Calculated properties

HfSnO$_{4}$ (No. 115) was studied in GW (G₀W₀@PBE), where its calculated energy band gap equals 3.14 eV. Within DFT (PBE), RhCo2CuAl2 (P-4m2) is found to have a calculated energy band gap of 0.00 eV. wurtzite ZnSe (No. 186) (+2.4% (10$\bar{1}$0) biaxial strain, out-of-plane dimension fixed) was studied in HSE06@PBE, where its calculated energy band gap equals 1.85 eV. Experiment gives unstrained ZnSe (wurtzite, P63mc) a band gap of 2.8 eV (0 K, direct). Zn$_{4}$SeTe$_{3}$ (No. 156) was studied in GW (G₀W₀@PBE), where its calculated energy band gap equals 1.32 eV. BaO (P4/nmm) was studied in rev-vdW-DF2, where its calculated energy band gap equals 3.57 eV. Measurements on BaO (Fm-3m) find a band gap of 3.9 eV. Within r2SCAN+rVV10, SiGe$_{7}$ (No. 215) is found to have a calculated energy band gap of 0.51 eV. Cu2InGaO4 (P-3m1) was studied in hybrid DFT (HSE06), where its calculated energy band gap equals 1.18 eV. CoO (P42/mmc) was studied in DFT-LDA, where its calculated energy band gap equals 0.00 eV.